First-principles data

* m-HfO2, Si–Sn complex (Si_Hf–Sn_Hf), charge -2, C1 symmetry, local vibrational mode: the 3rd highest of 3: DFT (r2SCAN) (remark: the structure may be metastable in r2SCAN; may lie within the host's longitudinal optical band) share of the mode's kinetic energy (on an O 1.67 Å from the defect's Si) 0.36, share of the mode's kinetic energy (on the defect's Si) 0.25, share of the mode's kinetic energy (on an O 1.65 Å from the defect's Si) 0.16
* baddeleyite (ZrO2), vacant Zr site (Va_Zr), charge -1, spin 1/2, about C1 symmetry, nucleus: Zr with 7 O at 2.06 to 2.28 Å, 5.8 Å from the atom with the most spin: r2SCAN on HSE06 geometries (remark: the state is in doubt; the isotropic part is numerically unsure by about 3 MHz; the isotropic part lacks core polarization; in a test radical the isotropic part was over 25% off the all-electron value) isotropic ⁹¹Zr hyperfine coupling a -0.83 MHz